An O atom (bonded to 1 In, 1 Ga and 2 Zn at 1.89 to 2.25 Å) in reduced-density amorphous InGaZnO4 (ρ = 4.75 g cm⁻³) (defect-free, quenched sample 8) was studied in DFT-r2SCAN (remark: such values missed their lab check; a learned potential made the glass), where its ¹⁷O QCC (C_Q) equals 3.30 MHz and its electric field gradient asymmetry parameter equals 0.81.